Calculated properties

thallium carbonate in C2/m; r2SCAN+rVV10; elastic modulus c44: 6.1 GPa; elastic modulus c55: 11.6 GPa; elastic modulus c66: 7.7 GPa; elastic modulus c15: -2.6 GPa; elastic modulus c25: 3.3 GPa; elastic modulus c35: -5.3 GPa
YZr4S8 in R-3m; r²SCAN; elastic modulus c11: 147 GPa; elastic modulus c12: 33.6 GPa; elastic modulus c13: 33.8 GPa; elastic modulus c33: 78.6 GPa; elastic modulus c44: 37.0 GPa; elastic modulus c14: -12.9 GPa
ScRhF6 in R-3; r²SCAN; elastic modulus c15: 0.9 GPa
Ca2Zn2GeSi in P-6m2; r²SCAN; elastic modulus c11: 162 GPa; elastic modulus c12: 30.1 GPa; elastic modulus c13: 27.6 GPa; elastic modulus c33: 70.3 GPa; elastic modulus c44: 39.8 GPa
C12H12I3N2Sb in P-1; r2SCAN+rVV10; elastic modulus c11: 33.6 GPa; elastic modulus c12: 20.7 GPa; elastic modulus c13: 4.7 GPa; elastic modulus c22: 35.0 GPa; elastic modulus c23: 3.3 GPa; elastic modulus c33: 13.3 GPa
C3H9Cl3MnN2O2 in Pca21; r2SCAN+U+rVV10; elastic modulus c44: 5.7 GPa; elastic modulus c55: 8.2 GPa; elastic modulus c66: 4.6 GPa
Ba4GaSi3 in Pmm2; r²SCAN; elastic modulus c44: 18.7 GPa; elastic modulus c55: 10.5 GPa; elastic modulus c66: 37.5 GPa
C6H13NO4 in P2/c; r2SCAN+rVV10; elastic modulus c44: 0.3 GPa; elastic modulus c55: 16.8 GPa; elastic modulus c66: 7.9 GPa; elastic modulus c15: -8.3 GPa; elastic modulus c25: 1.4 GPa; elastic modulus c35: -19.6 GPa
Ca2ScHfSb4 in P2/m; r2SCAN+rVV10; elastic modulus c46: 20.4 GPa
Fe4Nb2O9 in Cc; r2SCAN+U; elastic modulus c46: 0.2 GPa
orthorhombic TmVO3; r2SCAN+U; elastic modulus c11: 389 GPa; elastic modulus c12: 151 GPa; elastic modulus c13: 168 GPa; elastic modulus c22: 305 GPa; elastic modulus c23: 124 GPa; elastic modulus c33: 317 GPa
C10H15Cl in P-1; r2SCAN+rVV10; elastic modulus c11: 25.7 GPa; elastic modulus c12: 6.1 GPa; elastic modulus c13: 3.5 GPa; elastic modulus c22: 14.2 GPa; elastic modulus c23: 10.3 GPa; elastic modulus c33: 20.7 GPa
Sc3VC3 in Cmcm; r²SCAN; elastic modulus c44: 84.1 GPa; elastic modulus c55: 80.3 GPa; elastic modulus c66: 100 GPa
Y3Ag3SnS8 in R-3m; r²SCAN; elastic modulus c11: 119 GPa; elastic modulus c12: 45.0 GPa; elastic modulus c13: 41.2 GPa; elastic modulus c33: 73.8 GPa; elastic modulus c44: 8.4 GPa; elastic modulus c14: 2.6 GPa
K2H7P3O9 in P-1; r²SCAN; elastic modulus c44: 9.8 GPa; elastic modulus c55: 11.4 GPa; elastic modulus c66: 6.6 GPa; elastic modulus c14: -0.6 GPa; elastic modulus c15: -2.2 GPa; elastic modulus c16: 1.8 GPa
Cu2ZrTeSeS in C2/m; r²SCAN; elastic modulus c44: 16.4 GPa; elastic modulus c55: 18.2 GPa; elastic modulus c66: 20.6 GPa; elastic modulus c15: 13.0 GPa; elastic modulus c25: 5.9 GPa; elastic modulus c35: 5.8 GPa
NbCrB in Pnma; r²SCAN; elastic modulus c11: 500 GPa; elastic modulus c12: 213 GPa; elastic modulus c13: 121 GPa; elastic modulus c22: 442 GPa; elastic modulus c23: 162 GPa; elastic modulus c33: 522 GPa
BaZrV2O8 in C2/m; r²SCAN; elastic modulus c11: 54.2 GPa; elastic modulus c12: 36.4 GPa; elastic modulus c13: 26.2 GPa; elastic modulus c22: 147 GPa; elastic modulus c23: 55.0 GPa; elastic modulus c33: 106 GPa
Ni3Rh2 in Immm; r²SCAN; elastic modulus c44: 138 GPa; elastic modulus c55: 69.2 GPa; elastic modulus c66: 151 GPa
AgMgGaF6 in P-31c; r²SCAN; elastic modulus c11: 118 GPa; elastic modulus c12: 64.9 GPa; elastic modulus c13: 40.2 GPa; elastic modulus c33: 52.0 GPa; elastic modulus c44: 15.0 GPa; elastic modulus c15: 6.2 GPa
Ba4SeS3 in P2/m; r2SCAN+rVV10; elastic modulus c46: -0.8 GPa
Tb2Cu(SO4)2(OH)4 in P21/c; r²SCAN; elastic modulus c11: 164 GPa; elastic modulus c12: 45.0 GPa; elastic modulus c13: 42.4 GPa; elastic modulus c22: 112 GPa; elastic modulus c23: 61.6 GPa; elastic modulus c33: 155 GPa
CrTiVS4 in Cm; r²SCAN; elastic modulus c11: 133 GPa; elastic modulus c12: 38.7 GPa; elastic modulus c13: 41.3 GPa; elastic modulus c22: 156 GPa; elastic modulus c23: 44.5 GPa; elastic modulus c33: 161 GPa
HfZrTiNi2Pd2As4 in Pm; r²SCAN; elastic modulus c46: -0.5 GPa
K2MoO3S in C2/m; r²SCAN; elastic modulus c44: 4.5 GPa; elastic modulus c55: 16.1 GPa; elastic modulus c66: 4.1 GPa; elastic modulus c15: 0.7 GPa; elastic modulus c25: 2.7 GPa; elastic modulus c35: 9.1 GPa
CoSn8 in P-62m; r²SCAN; elastic modulus c11: 59.1 GPa; elastic modulus c12: 48.3 GPa; elastic modulus c13: 40.2 GPa; elastic modulus c33: 78.2 GPa; elastic modulus c44: 10.5 GPa
Zr2TaRh3 in Immm; r²SCAN; elastic modulus c44: 106 GPa; elastic modulus c55: 45.1 GPa; elastic modulus c66: 81.3 GPa
W2TeSe3 in P3m1; r2SCAN+rVV10; elastic modulus c11: 187 GPa; elastic modulus c12: 36.6 GPa; elastic modulus c13: 11.4 GPa; elastic modulus c33: 49.5 GPa; elastic modulus c44: 17.2 GPa; elastic modulus c14: 0.1 GPa
Hf2Co2Ir2InGa in P-4m2; r²SCAN; elastic modulus c11: 312 GPa; elastic modulus c12: 100 GPa; elastic modulus c13: 157 GPa; elastic modulus c33: 257 GPa; elastic modulus c44: 104 GPa; elastic modulus c66: 53.7 GPa
β2-Na2ThF6; r²SCAN; elastic modulus c11: 81.8 GPa; elastic modulus c12: 39.2 GPa; elastic modulus c13: 35.3 GPa; elastic modulus c33: 151 GPa; elastic modulus c44: 31.9 GPa; elastic modulus c14: -3.1 GPa
Sr2Pd3AsP2 in Immm; r²SCAN; elastic modulus c44: 42.9 GPa; elastic modulus c55: 51.8 GPa; elastic modulus c66: 40.0 GPa
Y6ON5 in C2/m; r²SCAN; elastic modulus c11: 334 GPa; elastic modulus c12: 85.6 GPa; elastic modulus c13: 86.9 GPa; elastic modulus c22: 335 GPa; elastic modulus c23: 87.4 GPa; elastic modulus c33: 333 GPa